DFT results

Compound  Case  Functional  Remark  Result
adsorbed SiH3Cl on the mixed Ru/Si-terminated (110) surface of CsCl-type RuSi with a precoverage of 13.4 O atoms per nm²  surface cell area 0.97 nm²  RPBE//rev-vdW-DF2  the same calculation in rev-vdW-DF2 missed its lab check on clean surfaces; the surface itself rearranges; the layer rearranges into a lower form than its reference; it may split as it lands; the layer has a lower arrangement that the search missed; may include a further rebuilding of the surface  adsorption energy (negative if bound) 0.16 eV
atomic bromine adsorbed on molybdenum (321) with bromine preadsorbed at 7.2 atoms/nm²  surface cell area 1.11 nm²  r2SCAN+rVV10//rev-vdW-DF2  the same calculation in rev-vdW-DF2 missed its lab check on clean surfaces  adsorption energy (negative if bound) -3.48 eV; change in adsorption energy from the clean surface (positive if weaker) 0.99 eV
Zr(NMe2)4 adsorbed on hydroxylated β-Ga2O3(010), with 5.8 terminal OH and 5.8 bridging OH per nm²  molecularly adsorbed at 0.73 per nm²  ωB97M-V//r2SCAN+rVV10  not checked against measurements; at best metastable, as a reacted form is lower in r2SCAN+rVV10  adsorption energy (negative if bound) -1.97 eV
AlI3 adsorbed on the Al/Sc-terminated (111) surface of Al3Sc at an acetylacetonate precoverage of 2.5 nm⁻²  2.03 nm² cell, acac: acetylacetonate  r2SCAN+rVV10//rev-vdW-DF2  the same calculation in rev-vdW-DF2 missed its lab check on clean surfaces; the layer rearranges into a higher form than its reference, and a lower one may exist; an adsorbed state may be short-lived  adsorption energy (negative if bound) -1.66 eV
NO adsorbed on Ru(0001) precovered with 3.1 Me-amd per nm²  1.59 nm² cell, Me-amd: N,N'-dimethylacetamidinate  RPBE//rev-vdW-DF2  the same calculation in rev-vdW-DF2 missed its lab check on clean surfaces; the layer rearranges into a higher form than its reference, and a lower one may exist  adsorption energy (negative if bound) -1.78 eV
CHF3 adsorbed on the hydroxylated bixbyite In2O3 (111) surface (3.4 bridging OH nm⁻²)  molecularly adsorbed at 0.56 per nm²  RPBE-D3//r2SCAN+rVV10  not checked against measurements  adsorption energy (negative if bound) -0.41 eV
HCOOH/Si(111):Cl, with each top-layer Si bonded to a single Cl  molecularly adsorbed at 0.87 per nm²  ωB97M-V//r2SCAN+rVV10  not checked against measurements  adsorption energy (negative if bound) -0.22 eV
CH3OH/Ir(111) with 1.9 acac nm⁻² preadsorbed  1.61 nm² cell, acac: acetylacetonate  optB88-vdW//rev-vdW-DF2  the same calculation in rev-vdW-DF2 missed its lab check on clean surfaces  adsorption energy (negative if bound) -0.85 eV
Si-terminated MoSi2(10-11) slab (hexagonal bulk structure) with PH3 adsorbed  -  r2SCAN+rVV10//rev-vdW-DF2  the same calculation in rev-vdW-DF2 missed its lab check  adsorption energy (negative if bound) -1.13 eV
SiHCl3 adsorbed on hydroxylated wurtzite ZnO(0001), with 5.6 bridging OH per nm²  coverage 0.92 per nm², intact  RPBE-D3//r2SCAN+rVV10  not checked against measurements; the slab has an unscreened polarization field; at best metastable, as a reacted form is lower in r2SCAN+rVV10; a bond of the surface opens  adsorption energy (negative if bound) -1.52 eV
EtOH adsorbed on bare β-Si3N4(10-10)  molecularly adsorbed at 0.76 per nm²  ωB97M-V//r2SCAN+rVV10  not checked against measurements; a bond of the surface opens  adsorption energy (negative if bound) -2.15 eV
Pt(CH3)2(CO)2 adsorbed on Si-terminated PtSi(011) (axes b < a < c) precovered with 2.5 H per nm²  surface cell area 1.58 nm²  RPBE//rev-vdW-DF2  the same calculation in rev-vdW-DF2 missed its lab check on clean surfaces; it may split as it lands  adsorption energy (negative if bound) -0.20 eV; change in adsorption energy from the clean surface (positive if weaker) 0.00 eV
I adatom added to Co/Si-terminated CoSi(100) precovered with I at 5.1 nm⁻²  surface cell area 1.17 nm²  optB88-vdW//rev-vdW-DF2  the same calculation in rev-vdW-DF2 missed its lab check on clean surfaces; the layer rearranges into a higher form than its reference, and a lower one may exist; the search may have missed a lower arrangement of the layer  adsorption energy (negative if bound) -1.34 eV; change in adsorption energy from the clean surface (positive if weaker) 1.35 eV
SiCl4 adsorbed on the Si-terminated Mo3Si(110) surface pre-covered by 17.7 Mo nm⁻²  surface cell area 1.35 nm²  rev-vdW-DF2  this method missed its lab check on clean surfaces; an adsorbed state may be short-lived; it may split as it lands  adsorption energy (negative if bound) -0.76 eV
Ti(NMe2)4 adsorbed on Ge(100)-(2×1), with one OH and one H on each dimer, and every OH on the same side of the row  molecularly adsorbed at 0.78 per nm²  RPBE-D3//r2SCAN+rVV10  not checked against measurements; at best metastable, as a reacted form is lower in r2SCAN+rVV10  adsorption energy (negative if bound) -0.65 eV
pyridine adsorbate on pristine GaSb(110)  molecularly adsorbed at 0.63 per nm²  HSE06-D3//r2SCAN+rVV10  the same calculation in r2SCAN+rVV10 missed its lab check  adsorption energy (negative if bound) -1.43 eV
CH3C(CH2)CH3 on the Al/Ru-terminated (110) surface of RuAl  -  r2SCAN+rVV10//rev-vdW-DF2  the same calculation in rev-vdW-DF2 missed its lab check; the slab's lower magnetic state isn't used  adsorption energy (negative if bound) -1.46 eV; formation energy (against CH4(g) and H2(g)) 2.24 eV
(CH3)2NNH2 on the hfac-covered Rh(111) surface (1.3 hfac nm⁻²)  1.57 nm² cell, hfac: hexafluoroacetylacetonate  RPBE//rev-vdW-DF2  the same calculation in rev-vdW-DF2 missed its lab check on clean surfaces  adsorption energy (negative if bound) -0.83 eV
AsH3 adsorbed on bare InP(110)  coverage 0.68 per nm², intact  HSE06-D3//r2SCAN+rVV10  the same calculation in r2SCAN+rVV10 missed its lab check  adsorption energy (negative if bound) -0.80 eV
Ta(NtBu)(NEt2)3 adsorbed on 4H-SiC(0001), with one H on each top Si atom  coverage 0.64 per nm², intact  HSE06-D3//r2SCAN+rVV10  not checked against measurements  adsorption energy (negative if bound) -1.03 eV
OH on F-terminated TiN(111), with a full F layer occupying the next N layer's sites  molecularly adsorbed at 1.08 per nm²  RPBE  not checked against measurements; an idealized termination; at best metastable, as a reacted form is lower in r2SCAN+rVV10; a bond of the surface opens  adsorption energy (negative if bound) -2.55 eV
CO2 on amorphous HfO2 (6.7 F per nm²)  molecularly adsorbed at 0.84 per nm²  HSE06-D3//r2SCAN+rVV10  not checked against measurements; one small patch, and a learned potential made the glass; the surface is metastable, as it has a lower form; a bond of the surface opens  adsorption energy (negative if bound) -0.56 eV
Ta(CH3)3Cl2 adsorbed on the Si-terminated TaSi2(10-12) surface pre-covered by 7.9 Cl nm⁻²  surface cell area 1.53 nm²  RPBE//rev-vdW-DF2  the same calculation in rev-vdW-DF2 missed its lab check on clean surfaces; the surface itself rearranges; the layer rearranges into a lower form than its reference; may include a further rebuilding of the surface  adsorption energy (negative if bound) 0.27 eV
CH3CHCHN(CH3)CH3* on Al/Cu-terminated θ-CuAl2(101)  -  rev-vdW-DF2  this method missed its lab check  adsorption energy (negative if bound) -0.94 eV; formation energy (against CH4(g), NH3(g) and H2(g)) 4.05 eV
Co(acac)2 adsorbed on Si-terminated CoSi2(111) precovered with 2.7 acac per nm²  1.49 nm² cell, acac: acetylacetonate  rev-vdW-DF2  this method missed its lab check on clean surfaces; an adsorbed state may be short-lived; the search may have missed a lower arrangement of the layer  adsorption energy (negative if bound) -0.92 eV
atomic Cl adsorbed on Ni/Si-terminated NiSi(111) precovered with 1.9 dmap per nm²  1.54 nm² cell, dmap: 1-dimethylamino-2-propoxide  RPBE//rev-vdW-DF2  the same calculation in rev-vdW-DF2 missed its lab check on clean surfaces; the layer has a lower arrangement that the search missed  adsorption energy (negative if bound) -3.26 eV
adsorbed O2 on Cu(100) with a c(2×2) Cl overlayer at 0.5 ML coverage in four-fold hollow sites  molecularly adsorbed at 0.99 per nm²  rev-vdW-DF2  not checked against measurements  adsorption energy (negative if bound) -0.10 eV